Simulation summary

At the G0W0@ωB97X-D3(BJ)//ωB97X-D3(BJ) level, gaseous MoPhCl5 (name: pentachloro(phenyl)molybdenum) (remark: not checked against measurements) shows an EB of occupied level 13 (numbered from the HOMO, degenerate levels grouped) of 14.1 eV, an EB of occupied level 14 (numbered from the HOMO, degenerate levels grouped) of 14.3 eV, an EB of occupied level 15 (numbered from the HOMO, degenerate levels grouped) of 14.5 eV, an EB of occupied level 16 (numbered from the HOMO, degenerate levels grouped) of 14.9 eV, an EB of occupied level 17 (numbered from the HOMO, degenerate levels grouped) of 15.8 eV and an EB of occupied level 18 (numbered from the HOMO, degenerate levels grouped) of 17.6 eV.
According to G0W0@ωB97X-D3(BJ)//ωB97X-D3(BJ), gaseous ZrCpMe2 (name: (cyclopentadienyl)dimethylzirconium) (remark: not checked against measurements) has an EB of occupied level 13 (numbered from the HOMO, degenerate levels grouped) of 27.0 eV, an EB of occupied level 14 (numbered from the HOMO, degenerate levels grouped) of 35.6 eV and an EB of occupied level 15 (numbered from the HOMO, degenerate levels grouped) of 36.1 eV.
According to G0W0@ωB97X-D3(BJ)//ωB97X-D3(BJ), gaseous Co(allyl) (name: (allyl)cobalt) (remark: not checked against measurements) has an EB of occupied level 13 (numbered from the HOMO, degenerate levels grouped) of 14.1 eV, an EB of occupied level 14 (numbered from the HOMO, degenerate levels grouped) of 15.7 eV, an EB of occupied level 15 (numbered from the HOMO, degenerate levels grouped) of 18.0 eV, an EB of occupied level 16 (numbered from the HOMO, degenerate levels grouped) of 21.0 eV and an EB of occupied level 17 (numbered from the HOMO, degenerate levels grouped) of 24.5 eV.
At the G0W0@ωB97X-D3(BJ)//ωB97X-D3(BJ) level, gaseous RhCp(CO)(py) (name: carbonyl(cyclopentadienyl)(pyridine)rhodium) (remark: not checked against measurements) shows an EB of occupied level 13 (numbered from the HOMO, degenerate levels grouped) of 14.4 eV, an EB of occupied level 14 (numbered from the HOMO, degenerate levels grouped) of 14.6 eV, an EB of occupied level 15 (numbered from the HOMO, degenerate levels grouped) of 15.0 eV, an EB of occupied level 16 (numbered from the HOMO, degenerate levels grouped) of 15.4 eV, an EB of occupied level 17 (numbered from the HOMO, degenerate levels grouped) of 16.7 eV and an EB of occupied level 18 (numbered from the HOMO, degenerate levels grouped) of 16.8 eV.
According to G0W0@ωB97X-D3(BJ)//ωB97X-D3(BJ), gaseous Ni(acac) (name: (acetylacetonato)nickel) (remark: not checked against measurements) has an EB of occupied level 13 (numbered from the HOMO, degenerate levels grouped) of 11.1 eV, an EB of occupied level 14 (numbered from the HOMO, degenerate levels grouped) of 12.4 eV, an EB of occupied level 15 (numbered from the HOMO, degenerate levels grouped) of 13.0 eV, an EB of occupied level 16 (numbered from the HOMO, degenerate levels grouped) of 13.6 eV, an EB of occupied level 17 (numbered from the HOMO, degenerate levels grouped) of 13.7 eV and an EB of occupied level 18 (numbered from the HOMO, degenerate levels grouped) of 14.2 eV.
At the G0W0@ωB97X-D3(BJ)//ωB97X-D3(BJ) level, gaseous SeO2Br (name: bromodioxoselenium) (remark: not checked against measurements) shows an EB of occupied level 13 (numbered from the HOMO, degenerate levels grouped) of 16.0 eV, an EB of occupied level 14 (numbered from the HOMO, degenerate levels grouped) of 16.2 eV, an EB of occupied level 15 (numbered from the HOMO, degenerate levels grouped) of 20.7 eV, an EB of occupied level 16 (numbered from the HOMO, degenerate levels grouped) of 21.4 eV, an EB of occupied level 17 (numbered from the HOMO, degenerate levels grouped) of 25.6 eV and an EB of occupied level 18 (numbered from the HOMO, degenerate levels grouped) of 30.1 eV.
According to G0W0@ωB97X-D3(BJ)//ωB97X-D3(BJ), gaseous RuI2(CO)2 (name: dicarbonyldiiodoruthenium) (remark: not checked against measurements) has an EB of occupied level 13 (numbered from the HOMO, degenerate levels grouped) of 36.0 eV.
At the G0W0@ωB97X-D3(BJ)//ωB97X-D3(BJ) level, gaseous GeH3(OtBu) (name: (tert-butoxy)germane) (remark: not checked against measurements) shows an EB of occupied level 13 (numbered from the HOMO, degenerate levels grouped) of 22.5 eV, an EB of occupied level 14 (numbered from the HOMO, degenerate levels grouped) of 24.9 eV and an EB of occupied level 15 (numbered from the HOMO, degenerate levels grouped) of 30.3 eV.
According to G0W0@ωB97X-D3(BJ)//ωB97X-D3(BJ), gaseous Cu(OAc)2 (name: bis(acetato)copper) (remark: not checked against measurements) has an EB of occupied level 13 (numbered from the HOMO, degenerate levels grouped) of 13.1 eV, an EB of occupied level 14 (numbered from the HOMO, degenerate levels grouped) of 13.6 eV, an EB of occupied level 15 (numbered from the HOMO, degenerate levels grouped) of 13.7 eV, an EB of occupied level 16 (numbered from the HOMO, degenerate levels grouped) of 14.1 eV, an EB of occupied level 17 (numbered from the HOMO, degenerate levels grouped) of 14.2 eV and an EB of occupied level 18 (numbered from the HOMO, degenerate levels grouped) of 14.3 eV.
According to G0W0@ωB97X-D3(BJ)//ωB97X-D3(BJ), gaseous Ir(EtCp)2 (name: bis(ethylcyclopentadienyl)iridium) (remark: not checked against measurements) has an EB of occupied level 13 (numbered from the HOMO, degenerate levels grouped) of 12.0 eV, an EB of occupied level 14 (numbered from the HOMO, degenerate levels grouped) of 12.3 eV, an EB of occupied level 15 (numbered from the HOMO, degenerate levels grouped) of 12.6 eV, an EB of occupied level 16 (numbered from the HOMO, degenerate levels grouped) of 13.0 eV, an EB of occupied level 17 (numbered from the HOMO, degenerate levels grouped) of 13.4 eV and an EB of occupied level 18 (numbered from the HOMO, degenerate levels grouped) of 13.6 eV.
According to G0W0@ωB97X-D3(BJ)//ωB97X-D3(BJ), gaseous iBu (name: isobutyl radical) (remark: not checked against measurements) has an EB of occupied level 13 (numbered from the HOMO, degenerate levels grouped) of 22.3 eV and an EB of occupied level 14 (numbered from the HOMO, degenerate levels grouped) of 25.5 eV.
According to G0W0@ωB97X-D3(BJ)//ωB97X-D3(BJ), gaseous IrCl(PF3)2 (name: chlorobis(trifluorophosphine)iridium) (remark: not checked against measurements) has an EB of occupied level 13 (numbered from the HOMO, degenerate levels grouped) of 19.2 eV, an EB of occupied level 14 (numbered from the HOMO, degenerate levels grouped) of 19.9 eV, an EB of occupied level 15 (numbered from the HOMO, degenerate levels grouped) of 20.2 eV, an EB of occupied level 16 (numbered from the HOMO, degenerate levels grouped) of 20.4 eV, an EB of occupied level 17 (numbered from the HOMO, degenerate levels grouped) of 23.2 eV and an EB of occupied level 18 (numbered from the HOMO, degenerate levels grouped) of 23.5 eV.
At the G0W0@ωB97X-D3(BJ)//ωB97X-D3(BJ) level, gaseous Pt(C2H4)(CO)2 (name: dicarbonyl(ethylene)platinum) (remark: not checked against measurements) shows an EB of occupied level 13 (numbered from the HOMO, degenerate levels grouped) of 19.6 eV, an EB of occupied level 14 (numbered from the HOMO, degenerate levels grouped) of 24.3 eV and an EB of occupied level 15 (numbered from the HOMO, degenerate levels grouped) of 35.2 eV.
At the G0W0@ωB97X-D3(BJ)//ωB97X-D3(BJ) level, gaseous Zr(tBu)Cl3 (name: (tert-butyl)trichlorozirconium) (remark: not checked against measurements) shows an EB of occupied level 13 (numbered from the HOMO, degenerate levels grouped) of 24.3 eV, an EB of occupied level 14 (numbered from the HOMO, degenerate levels grouped) of 24.7 eV, an EB of occupied level 15 (numbered from the HOMO, degenerate levels grouped) of 25.4 eV and an EB of occupied level 16 (numbered from the HOMO, degenerate levels grouped) of 38.0 eV.
According to G0W0@ωB97X-D3(BJ)//ωB97X-D3(BJ), gaseous CrOCl (name: chlorooxochromium) (remark: not checked against measurements) has an EB of occupied level 13 (numbered from the HOMO, degenerate levels grouped) of 24.5 eV, an EB of occupied level 14 (numbered from the HOMO, degenerate levels grouped) of 28.2 eV and an EB of occupied level 15 (numbered from the HOMO, degenerate levels grouped) of 29.0 eV.
According to G0W0@ωB97X-D3(BJ)//ωB97X-D3(BJ), gaseous dmbd (name: 2,3-dimethyl-1,3-butadiene) (remark: not checked against measurements) has an EB of occupied level 13 (numbered from the HOMO, degenerate levels grouped) of 21.9 eV, an EB of occupied level 14 (numbered from the HOMO, degenerate levels grouped) of 22.6 eV, an EB of occupied level 15 (numbered from the HOMO, degenerate levels grouped) of 24.1 eV and an EB of occupied level 16 (numbered from the HOMO, degenerate levels grouped) of 26.0 eV.
According to G0W0@ωB97X-D3(BJ)//ωB97X-D3(BJ), gaseous SiH(NH2)2 (name: diamidohydridosilicon) (remark: not checked against measurements) has an EB of occupied level 13 (numbered from the HOMO, degenerate levels grouped) of 27.1 eV.